MoS2 on GeS; r²SCAN+rVV10; areal binding energy 18.5 meV/Å²; separation between the two sheets 3.25 angstrom; interface dipole potential step 0.0635 eV
ScOBr on WSeS; r²SCAN+rVV10; areal binding energy 12.4 meV/Å²; separation between the two sheets 3.44 angstrom; interface dipole potential step -0.0676 eV
1L-GeBi2Te4/1L-SnS2; r²SCAN+rVV10; areal binding energy 13.5 meV/Å²; separation between the two sheets 3.49 angstrom; interface dipole potential step -0.182 eV
LaOCl on MoS2; r²SCAN+rVV10; areal binding energy 13.4 meV/Å²; separation between the two sheets 3.30 angstrom; interface dipole potential step -0.0944 eV
1L-BiTeI/1L-MoSe2; r²SCAN+rVV10; areal binding energy 13.3 meV/Å²; separation between the two sheets 3.62 angstrom; interface dipole potential step -0.0143 eV
1L-Sb2Te3/1L-GaTe; r²SCAN+rVV10; areal binding energy 13.2 meV/Å²; separation between the two sheets 3.75 angstrom; interface dipole potential step 0.0607 eV
1L-In2Se3-oct/1L-ZrNI; r²SCAN+rVV10 (remark: unreliable, as it has next to no gap); areal binding energy 14.2 meV/Å²; separation between the two sheets 3.65 angstrom
1L-SbI3/1L-Bi2Te3; r²SCAN+rVV10; areal binding energy 10.9 meV/Å²; separation between the two sheets 3.63 angstrom; interface dipole potential step -0.0353 eV
LaOBr on MoSi2N4; r²SCAN+rVV10; areal binding energy 14.3 meV/Å²; separation between the two sheets 3.39 angstrom; interface dipole potential step 0.0376 eV
Sb2Te3 on PtO2; r²SCAN+rVV10; areal binding energy 17.4 meV/Å²; separation between the two sheets 3.01 angstrom
GaS on MoSe2; r²SCAN+rVV10; areal binding energy 14.7 meV/Å²; separation between the two sheets 3.51 angstrom; interface dipole potential step -0.0411 eV
1L-PtSeS/1L-WSeS; r²SCAN+rVV10; areal binding energy 16.1 meV/Å²; separation between the two sheets 3.34 angstrom; interface dipole potential step 0.0686 eV